First-principles data

*MoO(NH$_2$)Cl$_2$ → *MoOCl$_2$ + *NH$_2$ on β-Mo$_2$N(001) (Mo/N-terminated) was studied in rev-vdW-DF2, where its Mo-N bond length in the transition state (breaking bond) equals 2.69 Å, its rigid-slab imaginary frequency at the first-order saddle point, given as a positive number equals 192 cm^-1, its net Bader charge on the adsorbate in the activated complex equals -1.50 e and its change in forward activation energy on including zero-point energy equals -0.04 eV.